Simulation summary

| compound | space group | system | functional | remark | result |
|---|---|---|---|---|---|
| TiSnS4 | Imma | (110) surface, 10.0 Å film | r2SCAN | - | mean NN distance 2.383 Å; geometric slab thickness excluding atomic radii 8.362 Å; min. internuclear distance 2.288 Å |
| sodium nickelate | Pmmn | (100)-oriented surface, thickness t = 5.6 Å | HSE06 | - | valence band maximum below the vacuum level 5.1 eV |
| Sr2Cu3Al6 | P31m | point defect Al(Cu)^×, supercell of 33 atoms | PBEsol | - | mean density of states in a window of roughly ±0.4 eV centred on EF 0.444 states/eV per atom |
| calcium silicofluoride | Fm-3m | point defect V(Si)^×, 32-atom simulation cell, with respect to the elemental phases | r2SCAN | - | formation energy E_f 22.7 eV |
| Nb3Ag2 | I4/mmm | - | r2SCAN | - | formation energy 0.1 eV atom⁻¹ |
| Mg4Sc4CoPd15Ga8 | Imm2 | - | r2SCAN | - | mean density of states in a window of roughly ±0.4 eV centred on EF 0.434 states/eV per atom; spin polarisation in the vicinity of the Fermi level -2.83 %; highest spin moment of any atom 1.684 μB |
| SrPt2Ge | P63/mmc | (10-10) surface, 11.3 Å film | MS-B86bl | - | mean density of states in a window of roughly ±0.2 eV centred on EF 0.463 states/eV per atom |
| CoPd3Ni4 | I4/mmm | (100) surface, 3.7 Å film | r2SCAN | - | computed band-gap energy 0.0 eV |
| Co6BSn2 | Fm-3m | (111)-oriented surface, thickness t = 8.6 Å | r2SCAN+rVV10 | doubtful: it includes the strain energy of another functional's geometry | γ_surf 1.6 J m⁻² |
| cotunnite hafnium dioxide | - | point defect Li(Hf), 1 of 8 replaced | DSH | doubtful | cell spin magnetic moment 2 μB; highest spin moment of any atom 0.733 μB |
| ThZrN2I2 | P4mm | - | SevenNet-l3i5+D3(BJ) (machine-learned potential) | - | energy of mixing ΔE_mix (reference states: ThNI and ZrNI, both in space group P4/nmm) 21.89 meV/atom |
| manganese gallium oxide | C2/m | (110)-oriented surface, thickness t = 8.6 Å | r2SCAN | not the ground state | computed band-gap energy 0.6 eV |
| RuCo2Ni3Al6 | I4mm | point defect V(Al)^× (site 2 of 3), supercell of 24 atoms | PBEsol | - | mean density of states in a window of roughly ±0.4 eV centred on EF 0.500 states/eV per atom; cell spin magnetic moment 0.000 μB; highest spin moment of any atom 0.000 μB |
| Be2Re | - | film, in (10-10) orientation,, ca. 11 Å thick, outermost beryllium exchanged for hafnium | r2SCAN | - | E_vac − EF 3.7 eV |
| SrPtAs | P-6m2 | (11-20) surface, 4.3 Å film | r2SCAN+SOC | - | E_vac − EF 3.5 eV |
| Ca3AsP2 | P-62m | point defect Ca(As)^×, supercell of 36 atoms | LDA | - | computed occupied-unoccupied gap 0.000 eV |